Computed values

Crystal & Space group & Case & Functional & Result \\
\hline
Ge₄Si₃C & Pm, monoclinic & -2.4% biaxial strain in the (100) plane & SG4 & electronic DOS in a window of about ±0.2 eV centered on the Fermi energy 0.192 states/eV per atom; ΔE vs. the undeformed cell 11.85 meV atom⁻¹; average in-plane stress (tensile positive) -4.113 GPa \\
CuAuRhY & Pmmm, orthorhombic & on the lattice of YRhAuAg & optB88-vdW & electronic DOS in a window of about ±0.2 eV centered on the Fermi energy 0.164 states/eV per atom; average band velocity magnitude at EF 6.674 10⁵ m/s \\